Simulation summary

amorphous InGaZnO4 (cooled at 270 K/ps), Zn atom (bonded to 3 O; to 4 O without the defect; 2.49 Å from the defect) at an O vacancy (charge 0; the missing O was bonded to 1 In, 1 Ga and 2 Zn; nearest metals Ga at 1.7 Å, In at 1.8 Å, Zn at 2.5 Å, Zn at 2.6 Å and Ga at 3.4 Å)
functional: LAK on r2SCAN geometries
remark: such values missed their lab check; a learned potential made the glass
zinc-67 quadrupolar coupling C_Q: 48.3 MHz